Computed values

Compound; Case; Functional; Remark; Result
bare, unpassivated (-111) surface of the monoclinic polymorph of HfO2; "Cl atom (in Cl3Si; bonded to Si; one of 2 alike) of the adsorbed product of the step SiCl4 → SiCl3* + Cl*, coverage 0.76 × 10¹⁴ cm⁻²"; r2SCAN on r2SCAN+rVV10 geometries; the product may have lower forms; "Bader charge of Cl (ground state) -0.73 e; Bader charge of Cl (with the core hole, counting its charge) 0.04 e; adsorbate's gain of Bader electrons with the core hole (which overstates the charge transfer) 0.15; range of the initial-state Cl 2p3/2 shifts over the like atoms (highest less lowest) 0.07 eV"
hydroxylated hexagonal La2O3(0001) (10.0 OH/nm²); "Cl atom (in Cl3Si; bonded to Si; one of 3 alike) of reacted SiCl4 (split into Cl3Si (on O) and Cl (on La)), coverage 0.83 × 10¹⁴ cm⁻²"; r2SCAN on r2SCAN+rVV10 geometries; "one of several forms of this termination; the surface is metastable, as it has a lower form; other products may be lower"; "Bader charge of Cl (ground state) -0.76 e; range of the initial-state Cl 2p3/2 shifts over the like atoms (highest less lowest) 0.14 eV"
adsorbate-free Cu(110); Cl atom (bonded to 2 Cu of the surface) of the adsorbed product of the step MoO2Cl2 → MoO2Cl* + Cl*, coverage 0.93 × 10¹⁴ cm⁻²; r2SCAN on r2SCAN+rVV10 geometries; "not fully relaxed in its magnetic state; the product may have lower forms"; "Bader charge of Cl (ground state) -0.55 e; Bader charge of Cl (with the core hole, counting its charge) 0.00 e; adsorbate's gain of Bader electrons with the core hole (which overstates the charge transfer) 0.54"
Ru(0001), with a quarter layer of O in hcp hollows (2×2); Cl atom (bonded to Si, and to Ru of the surface) of intact adsorbed SiMeCl3, coverage 0.99 per nm²; r2SCAN on r2SCAN+rVV10 geometries; at best metastable, as a reacted form is lower; "Bader charge of Cl (ground state) -0.71 e; Bader charge of Cl (with the core hole, counting its charge) -0.11 e; adsorbate's gain of Bader electrons with the core hole (which overstates the charge transfer) 0.38"